Computed values

Calculations on GeTiY in P4/nmm, No. 129 with vdW-DF3-opt1 yield a calculated energy band gap of 0.00 eV.
Calculations on Cu3Mg2P in R-3m, No. 166 (keeping the Mg2Cu3As lattice) with HSE06 hybrid DFT yield a calculated energy band gap of 0.00 eV.
With HSE06 hybrid DFT, we obtain for Ag2Al4CuPt in P3m1, No. 156 a calculated energy band gap of 0.00 eV.
Calculations on AuBr2Cs3 in I4/mmm, No. 139 (keeping the Cs3AuI2 lattice) with WC yield a calculated energy band gap of 2.97 eV.
With r2SCAN+rVV10, we obtain for CaBi2O6 in P-31m (-0.5% biaxial strain in the (0001) plane) a calculated energy band gap of 1.80 eV.
With GGA-PBEsol, we obtain for SSeTe2Zn4 in Cm, No. 8 (-1.5% [010] uniaxial strain) a calculated energy band gap of 0.31 eV.
Calculations on Al2CS in P-4m2, No. 115 (external pressure of 6 GPa) with GW (G₀W₀@r2SCAN) yield a calculated energy band gap of 1.43 eV.
With HISS, we obtain for Al2N4SnZn in I-4, No. 82 (keeping the ZnGa2SnN4 lattice) a calculated energy band gap of 3.58 eV.
Calculations on C6NbTa3Ti2 in P3m1, No. 156 with HSE06 hybrid DFT yield a calculated energy band gap of 0.00 eV.
With HSE06 hybrid DFT, we obtain for Al2B2GaSb5 in R3m, No. 160 a calculated energy band gap of 0.17 eV.
With HSE06 hybrid DFT, we obtain for InO6Sc3Y2 in C2/m, No. 12 a calculated energy band gap of 0.00 eV.
With HSE06 hybrid DFT, we obtain for Mg2LiCuV2O8 in Amm2 a calculated energy band gap of 2.72 eV.
With GGA-PBEsol, we obtain for HfMgPtZn in F-43m, No. 216 (external pressure of 5 GPa) a calculated energy band gap of 0.00 eV.
With DFT-LDA, we obtain for Ge2I6Mg in C2/m, No. 12 a calculated energy band gap of 2.13 eV.
With HSE06 hybrid DFT, we obtain for As7Ge4N in R3, No. 146 a calculated energy band gap of 0.00 eV.
With rev-vdW-DF2, we obtain for GaHfIrMg in F-43m, No. 216 a calculated energy band gap of 0.91 eV.